Simulation summary

Within CCSD(T)//ωB97X-D3(BJ), gaseous MoH (name: molybdenum monohydride) (remark: not checked against measurements; a ground state's spin is unsure; spin-contaminated) is found to have an EA_adiab of 0.57 eV and an anion VDE of 0.57 eV.
Within r²SCAN+rVV10//rev-vdW-DF2, the dissociation step *CoO(CH2CHCH2) → *CoO + *CH2CHCH2 on the (0001) facet of Co (remark: this method puts whole depositions too far uphill) is found to have a reaction energy relative to isolated adsorbed species, without coadsorbate interactions of -0.01 eV.
the reaction TaBr4* → TaBr3* + Br* on Al-terminated Al3Ta(110) was studied in harmonic transition-state theory on rev-vdW-DF2 (remark: this method missed its lab check on barriers), where its log10(kf/s⁻¹) at 200 °C equals 9.2, its log10(kf/s⁻¹) at 300 °C equals 9.8, its log10(kf/s⁻¹) at 400 °C equals 10.3 and its log10 of the backward rate constant in site⁻¹ s⁻¹ at 300 °C and unit coverages equals 8.3.
Within B2GP-PLYP-D3(BJ)//ωB97X-D3(BJ), the gas-phase dissociative electron attachment e⁻ + SiH3CH2SiH2Me → SiH3CH2SiHCH3 + H⁻ (parent molecule: 1,3-disilabutane) (remark: not checked against measurements) is found to have a thermodynamic energy threshold E_thr at 0 K of 3.33 eV.